Simulation summary

Task: estimate the hybrid DFT (HSE06) result for PtNi8 (I4/mmm).
Answer: DOS within ~0.2 eV of EF 0.332 states/eV per atom, DOS spin polarization near EF -35.19 % and maximum local spin moment 1.080 μB

Q: What does optPBE-vdW give for Pt5Sn intermetallic (#12)?
A: The DOS within ~0.2 eV of EF is 0.817 states/eV per atom.

Task: estimate the DFT-PBEsol result for the (001) facet of CaCoGa4 intermetallic (#51) (20.3 Å thick layer).
Answer: DOS within ~0.2 eV of EF 0.434 states/eV per atom

Q: What does WC give for cesium tin antimonide (CsSnSb) (#12)?
A: The DOS within ~0.2 eV of EF is 0.154 states/eV per atom.